Within HSE06 hybrid DFT, the neutral V(Cu) defect (site 4 of 4) in SnIn3Cu8 in Cm (36-atom cell, from the pure elements) (remark: doubtful: it includes the strain energy of another functional's geometry) is found to have a formation energy of 0.86 eV. The neutral Ge(C) defect in Ge5Si2C in Pm (32-atom cell) was studied in r2SCAN meta-GGA, where its mean outward shift of the defect site's first shell of neighbours equals 0.324 Å and its largest shift of a host atom equals 0.399 Å. The Tl(Al) defect in AlV4MgC2 in P-6m2 (1 in 4) was studied in GGA-PBEsol, where its substitution energy equals 1.21 eV. Co4Fe5 in I4/mmm was studied in PBEsol+DMFT, where its largest lasting moment of a d shell in the paramagnet equals 2.306 μB and its largest instantaneous moment of a d shell equals 2.622 μB.